[DFT (r2SCAN)] orthorhombic HfRh6In5 intermetallic [Cmmm]: worst-axis resistivity scaling figure of merit ρ0 × λ = 32.2 ×10⁻¹⁶ Ω m²
[DFT (r2SCAN)] tetragonal Sc2MgAu intermetallic [P4/mmm]: worst-axis resistivity scaling figure of merit ρ0 × λ = 66.5 ×10⁻¹⁶ Ω m²
[DFT (r2SCAN)] Ag7Ga2 [P-31m]: worst-axis resistivity scaling figure of merit ρ0 × λ = 11.1 ×10⁻¹⁶ Ω m²
[DFT (r2SCAN)] Ca3IrC4 [C2/m]: worst-axis resistivity scaling figure of merit ρ0 × λ = 117 ×10⁻¹⁶ Ω m²
[DFT (r2SCAN)] orthorhombic MgGa intermetallic [Pmma]: worst-axis resistivity scaling figure of merit ρ0 × λ = 9.41 ×10⁻¹⁶ Ω m²
[r²SCAN+U] FeGaRuO6 [P-31c]: worst-axis resistivity scaling figure of merit ρ0 × λ = 46.7 ×10⁻¹⁶ Ω m², transport spin polarisation = -100 %
[DFT (r2SCAN)] triclinic Pd2Au13 intermetallic [P-1]: worst-axis resistivity scaling figure of merit ρ0 × λ = 12.5 ×10⁻¹⁶ Ω m²
[DFT (r2SCAN)] TiMoSn4 [I4/mcm]: worst-axis resistivity scaling figure of merit ρ0 × λ = 37.9 ×10⁻¹⁶ Ω m²
[DFT (r2SCAN)] Cu2GaTe2S [Cc]: worst-axis resistivity scaling figure of merit ρ0 × λ = 39.5 ×10⁻¹⁶ Ω m²
[DFT (r2SCAN)] monoclinic Nb2V4Zn3N3 (niobium vanadium zinc nitride) [C2/c]: worst-axis resistivity scaling figure of merit ρ0 × λ = 36.3 ×10⁻¹⁶ Ω m²
[r²SCAN+rVV10] monoclinic K2MnCr2Te6 (potassium manganese chromium telluride) [C2/m]: worst-axis resistivity scaling figure of merit ρ0 × λ = 364 ×10⁻¹⁶ Ω m², transport spin polarisation = 99 %
[DFT (r2SCAN)] orthorhombic NbRh6Zn5 intermetallic [Cmmm]: worst-axis resistivity scaling figure of merit ρ0 × λ = 21.6 ×10⁻¹⁶ Ω m²